## InGaZnO$_4$ in the amorphous phase, O atom (bonded to 3 Ga; 2.65 Å from the defect) at an O vacancy (charge +2; the missing O was bonded to 2 Ga and 1 Zn; nearest metals Zn at 1.6 Å, Ga at 2.3 Å, Ga at 2.3 Å, Ga at 2.6 Å and Ga at 3.2 Å)
HSE06 on r2SCAN geometries results
remark: such values missed their lab check; a learned potential made the glass
C_Q(¹⁷O): 4.84 MHz